When Ta4VSiB2 (space group I4/mcm) is calculated with PBE, the theoretical density is 12.67 g/cc, the decomposition energy ΔE$_{d}$ (compound minus competing phases) is -45 meV per atom, the cohesion energy is 7.60 eV/atom and the N(E$_{F}$) is 0.35 per eV per atom.

When SrEuSi4 (space group I-4m2) is calculated with r2SCAN, the theoretical density is 4.47 g/cc, the decomposition energy ΔE$_{d}$ (compound minus competing phases) is 11 meV per atom, the cohesion energy is 4.26 eV/atom and the N(E$_{F}$) is 0.33 per eV per atom.

We ran r²SCAN+rVV10 on AlGaPoTe$_{4}$ (space group I$\bar{4}$) and found that its theoretical density is 5.99 g/cc, its decomposition energy ΔE$_{d}$ (compound minus competing phases) is -29 meV per atom and its cohesion energy is 3.11 eV/atom.

We ran r2SCAN on hexagonal perovskite barium nickel trioxide and found that its theoretical density is 6.14 g/cc and its cohesion energy is 5.00 eV/atom.

When Co$_{2}$O$_{6}$Te (space group P4$_{2}$/mnm) is calculated with r²SCAN+U+rVV10, the theoretical density is 6.62 g/cc and the decomposition energy ΔE$_{d}$ (compound minus competing phases) is -11 meV per atom.

When CdCr$_{2}$O$_{7}$ (space group R$\bar{3}$c) is calculated with r²SCAN+U, the theoretical density is 3.03 g/cc and the decomposition energy ΔE$_{d}$ (compound minus competing phases) is 17 meV per atom.

We ran r²SCAN+rVV10 on HgBr2 (space group C2/m) and found that its theoretical density is 6.31 g/cc and its cohesion energy is 1.78 eV/atom. When HgBr2 (Cmc21) is measured, the cohesive energy is 109.1 kcal/mol (298 K). When HgBr2 (rhombic, Cmc21) is measured, the density is 6.109 g/cm³ (298 K).

When FeAl (space group P4/mmm) is calculated with r2SCAN, the theoretical density is 5.45 g/cc, the cohesion energy is 4.33 eV/atom and the N(E$_{F}$) is 0.50 per eV per atom. In the lab, FeAl (Pm-3m) shows a density of 5.6 g/cm³.

We ran r2SCAN on Sc5Mg2Rh2Cd3 (space group F-43m) (no spin) and found that its theoretical density is 5.29 g/cc, its cohesion energy is 3.56 eV/atom and its N(E$_{F}$) is 0.703 per eV per atom.

When GaH$_{5}$Na$_{2}$ (space group C2/m) is calculated with PBE, the theoretical density is 1.67 g/cc, the decomposition energy ΔE$_{d}$ (compound minus competing phases) is 32 meV per atom and the cohesion energy is 2.11 eV/atom.

When NiAs-type nickel monotelluride (space group P6$_{3}$/mmc) is calculated with PBE, the theoretical density is 8.32 g/cc, the decomposition energy ΔE$_{d}$ (compound minus competing phases) is 13 meV per atom, the cohesion energy is 3.76 eV/atom and the N(E$_{F}$) is 0.68 per eV per atom. In the lab, NiTe (P63/mmc) shows a density of 8.37 g/cm³ (NiAs type, X-ray density, X-ray powder diffraction) and a cohesive energy of 660 kJ/mol (heats of formation).

We ran r²SCAN+D4 on Sb$_{2}$O$_{3}$ (antimony sesquioxide) (space group Iba2) and found that its theoretical density is 5.83 g/cc and its decomposition energy ΔE$_{d}$ (compound minus competing phases) is 21 meV per atom. Experimentally, Sb2O3 (phase not stated) has a density of 5.5 g/cm³ (specific gravity, commercial pigment or extender grade).